When the reactant complex of the gas-phase protolysis Rh(C2H4)2(acac) + HCOOH → Rh(C2H4)2(HCOO) + Hacac (singlet; Hacac: acetylacetone (enol), acac: acetylacetonate) is calculated with ωB97M-V//ωB97X-D3(BJ) (remark: not checked against measurements), the enthalpy at 298 K relative to the separated reactants is -36.1 kJ/mol.

We ran r2SCAN-D4//ωB97X-D3(BJ) on the product complex of the gas-phase ligand exchange WCl6 + AlI3 → WCl5I + AlClI2 (singlet) (remark: not checked against measurements) and found that its enthalpy at 298 K relative to the separated reactants is -51.9 kJ/mol.

When the reactant complex of the gas-phase addition WO2Cl2 + CH3OH → WO(CH3O)(OH)Cl2 (singlet) is calculated with PBE0-D3(BJ)//ωB97X-D3(BJ) (remark: not checked against measurements), the enthalpy at 298 K relative to the separated reactants is -47.9 kJ/mol.

When an intermediate of the gas-phase silylation Ir(acac)(CO)2 + SiHCl3 → Ir(SiCl3)(CO)2 + Hacac (singlet, whose only reacting bonds are the old Ir-O and the new Ir-Si; Hacac: acetylacetone (enol), acac: acetylacetonate) is calculated with r2SCAN-D4//ωB97X-D3(BJ) (remark: not checked against measurements), the enthalpy at 298 K relative to the separated reactants is -51.5 kJ/mol.

When an intermediate complex in the ligand exchange MoF6 + AlI3 → MoF5I + AlFI2 in the gas phase (total spin 0, having both the existing and the new bonds) is calculated with PBE0-D3(BJ)//ωB97X-D3(BJ) (remark: not checked against measurements), the enthalpy at 298 K relative to the separated reactants is -33.3 kJ/mol.

When the complex of PtHCl(CO)2 with Al(CH3)2Cl formed when PtCl2(CO)2 and AlH(CH3)2 exchange ligands in the gas phase (spin-zero state) is calculated with r2SCAN-D4//ωB97X-D3(BJ) (remark: not checked against measurements), the enthalpy at 298 K relative to the separated reactants is -213.4 kJ/mol.

When the reactant complex of the gas-phase ligand exchange Sc(MeCp)3 + AlH3 → ScH(MeCp)2 + AlH2(MeCp) (spin-zero state) is calculated with ωB97M-V//ωB97X-D3(BJ) (remark: not checked against measurements), the enthalpy at 298 K relative to the separated reactants is -73.0 kJ/mol.

When the gas-phase adduct of InCl3 with SiH2Cl2 preceding the silylation step that forms In(SiHCl2)Cl2 and HCl (spin-zero state) is calculated with PBE0-D3(BJ)//ωB97X-D3(BJ) (remark: not checked against measurements), the enthalpy at 298 K relative to the separated reactants is -35.5 kJ/mol.

We ran PBE0-D3(BJ)//ωB97X-D3(BJ) on the exit-channel complex of the protolysis WCl5(g) + N2H4(g) → W(NH2NH)Cl4(g) + HCl(g) (doublet state) (remark: not checked against measurements; strong spin-orbit coupling is left out) and found that its enthalpy at 298 K relative to the separated reactants is -73.8 kJ/mol.

When the initial complex of PtF6 with AlH3 on the gas-phase ligand-exchange pathway to PtHF5 + AlH2F (triplet multiplicity) is calculated with PBE0-D3(BJ)//ωB97X-D3(BJ) (remark: not checked against measurements; strong spin-orbit coupling is left out), the enthalpy at 298 K relative to the separated reactants is -325.1 kJ/mol.

We ran PW6B95-D3(BJ)//ωB97X-D3(BJ) on an intermediate complex in the ligand exchange Nb(CH3)3Cl2 + BH3 → NbH(CH3)3Cl + BH2Cl in the gas phase (total spin 0, having both the existing and the new bonds) (remark: not checked against measurements) and found that its enthalpy at 298 K relative to the separated reactants is -96.5 kJ/mol.

When an intermediate complex in the ligand exchange Ti(CH3)Cl3 + BH3 → TiH(CH3)Cl2 + BH2Cl in the gas phase (total spin 0, having both the existing and the new bonds) is calculated with PW6B95-D3(BJ)//ωB97X-D3(BJ) (remark: not checked against measurements), the enthalpy at 298 K relative to the separated reactants is -73.0 kJ/mol.